r2SCAN predicts that AgPd2Mn (space group P4/mmm) has a net moment of 0.00 μB per atom.
r2SCAN gives PaSc3Tc3 (space group R3m) an electrons per atom (filled shells, Tc 4d) of 6.3 and a band centre from the Fermi level (filled shells, Tc 4d) of -1.91 eV.
r2SCAN predicts that LiCdPO4 (space group Pnma) has an energy above hull of 0.0 meV/atom, a cohesive energy of 4.74 eV/atom and a density of 4.40 g/cm³.
r2SCAN predicts that PbO2 (lead dioxide) (space group C2/m) has an elastic constant (C44) of 40.3 GPa, an elastic constant (C55) of 20.4 GPa, an elastic constant (C66) of 46.3 GPa, an elastic constant (C15) of -35.7 GPa, an elastic constant (C25) of -26.5 GPa and an elastic constant (C35) of -23.6 GPa.
r2SCAN + spin-orbit coupling predicts that cubic CaTiO3 (space group Pm-3m) has a conduction spin splitting coefficient α of 0.00 eV Å.
r2SCAN+rVV10 gives MnSbSe2Br (space group Pnma) an energy of formation of -0.71 eV per atom.
r2SCAN gives Cr2N (dichromium nitride) (space group I4_1/amd) an interband ε2 (3 eV) of 11 and an interband ε2 (5 eV) of 7.9.
r2SCAN gives SnPt2SrSb (space group P2_1/m) a resistivity times mean free path along worst axis of 25.8 ×10⁻¹⁶ Ω m².
r2SCAN predicts that SnRh2Y5 (space group I4/mcm) has a mean Bader charge (Y) of 1.40 e, a mean Bader charge (Rh) of -2.33 e and a mean Bader charge (Sn) of -2.35 e.
r2SCAN gives InTc2Hf3 (space group P4/mmm) a permittivity at 633 nm (ε1) of 21 and a permittivity at 633 nm (ε2) of 25.
r2SCAN gives Np2PaK3O9 (space group P-3m1) a calculated least direct gap of 1.05 eV and a calculated band gap with spin-orbit coupling of 0.65 eV.
r2SCAN gives Sn2InZnBa (space group I-4m2) a unscreened plasma energy of free electrons of 4.09 eV, a least unscreened plasma energy over polarisations of 1.93 eV, a lowest plasmon of 11.15 eV, a plasmonic quality −ε1/ε2 at 633 nm of 0.04, a sunlight absorbed by an opaque piece of 39 % and a daylight through a 10 nm film of 17 %.
r2SCAN gives SnPt4La (space group F-43m) a reflectance (450 nm) of 56 %, a reflectance (550 nm) of 58 %, a reflectance (633 nm) of 53 % and a reflectance (650 nm) of 51 %.
r2SCAN+rVV10 predicts that Fe2VSe3 (space group P21/m) has a hole density of states mass of 1.2 m_e, an effective density of valence states at 300 K of 3.2e+19 per cm³ and a distance to the next valence band of its spin of 0.13 eV.
r2SCAN+rVV10 predicts that RhPd2Te6 (space group P-31m) has an electrons per atom (filled shells, Te 5p) of 4.1 and a band centre from the Fermi level (filled shells, Te 5p) of -3.39 eV.
r2SCAN gives AgCrTi (space group P4/nmm) a log moment slope with log volume of 2.01 and a hydrostatic bulk modulus of 108 GPa.
r2SCAN+rVV10 predicts that BiAuMg (space group F-43m) has a mean Bader basin volume (Mg) of 7.2 Å³, a mean Bader basin volume (Au) of 32.4 Å³ and a mean Bader basin volume (Bi) of 32.8 Å³.
r2SCAN+rVV10 gives InHf4S8 (space group R-3m) an interband ε2 (3 eV) of 13 and an interband ε2 (5 eV) of 4.2.
HSE06 predicts that RbLiMgSe2 (space group C2/m) has a calculated band gap of 3.55 eV.
r2SCAN predicts that the Mössbauer hyperfine parameters of 119Sn in SnWNb6 (space group Pm-3) has an isomer shift against CaSnO3 or SnO2 (Sn) of 1.45 mm/s and a quadrupole splitting (Sn) of 0.00 mm/s.
r2SCAN gives Hf6PdBi2 (space group P-62m) an energy of formation of -0.32 eV per atom.
r2SCAN+rVV10 shifted to the HSE06 gap gives C14H15NO2S2 (space group P2_1) an onset of direct absorption at 1 per μm of 4.59 eV, a calculated onset above band gap of 0.02 eV, an onset of direct absorption at 10 per μm of 4.67 eV, a direct absorption at 589 nm of 0.00 per μm and an efficiency of an ideal solar cell 0.5 μm thick by direct absorption of 0.0 %.
r2SCAN predicts that CdEuB5O10 (space group P2_1/c) has a calculated least direct gap of 0.52 eV.
r2SCAN shifted to the HSE06 gap gives Mo2DyRbO8 (space group P-3m1) a refractive index at 589 nm (across c) of 1.80 and a refractive index at 589 nm (along c) of 1.85.
r2SCAN predicts that Zr3CS3 (space group P2_1/m) has an interband ε2 (0.5 eV) of 12, an interband ε2 (0.75 eV) of 5.9, an interband ε2 (1 eV) of 13, an interband ε2 (1.25 eV) of 14, an interband ε2 (1.5 eV) of 16 and an interband ε2 (2 eV) of 7.0.
r2SCAN+U+rVV10 gives ScCoRbCl6 (space group C2) a volume of 28.5 Å³ per atom.
r2SCAN shifted to the HSE06 gap predicts that NdC6N9 (space group Cmcm) has a refractive index at long wavelengths of 1.80, an electronic permittivity of 3.23, a refractive index at 589 nm of 1.83, a birefringence at long wavelengths of 0.583, a birefringence at 589 nm of 0.632 and a Abbe number of 30.
r2SCAN gives Ag2Au3Zn3 (space group Immm) a states at Fermi level with spin-orbit coupling of 0.28 per eV per atom.
r2SCAN predicts that Zn2IrSc8 (space group C2/m) has a mean Bader basin volume (Sc) of 14.7 Å³, a mean Bader basin volume (Ir) of 42.8 Å³ and a mean Bader basin volume (Zn) of 35.2 Å³.
r2SCAN gives GaPtPd (space group Pnma) an electrons per atom (filled shells, Ga 4p) of 2.1 and a band centre from the Fermi level (filled shells, Ga 4p) of -4.39 eV.
r2SCAN+rVV10 predicts that In5KSe8 (space group C2/m) has a field gradient Vzz (K) of -1.13 ×10²¹ V/m², a field gradient's asymmetry (K) of 0.71, a quadrupole coupling size (K) of 1.64 MHz and a highest NQR line (K) of 0.887 MHz.
r2SCAN gives Ir5NbTi2 (space group Pbam) a colour CIELAB (L*) of 80, a colour CIELAB (a*) of 1, a colour CIELAB (b*) of -2 and a colour CIELAB (C*) of 3.